Computed values

When the reaction HCl(g) → HCl(surface, split or whole) on rearranged configuration of a-SiO<sub>2</sub> with free surface OH after HCl adsorption at 5.5 molecules/nm² (lateral cell area of 1.45 nm²) is calculated with r²SCAN+rVV10 (remark: not checked against measurements; a rebuilt layer, which a real surface needn't reach; its edge-sharing tetrahedra may be unusually reactive; one patch of a glass that a learned potential made), the mean energy of reaction for building up this coverage from zero is -0.82 eV and the average reaction energy from 4.1 per nm² to this coverage is -0.41 eV.